DFT results

Within r2SCAN+rVV10, a freestanding (112)-oriented tetragonal HfO2 (P42/nmc) thin film with a thickness of 8 cation layers (indexed on a 3.6 × 3.6 × 5.2 Å cell, 1×2 cell, bare) (remark: not checked against measurements; it may have no barrier to the lower form; only metastable) is found to have a σ_surf along the 5.04 Å cell vector (tension-positive convention) of -4.36 N/m, a surface stress τ transverse to the 5.04 Å unit-cell edge (τ > 0 tensile) of 3.62 N/m and an absolute in-plane shear surface stress parallel to the 5.04 Å cell edge of 0.52 N/m.